Simulation summary

According to PET-OMat-S (machine-learned potential), Ca2MgNBi (P4/mmm) has a volume of 21.7 Å³ per atom.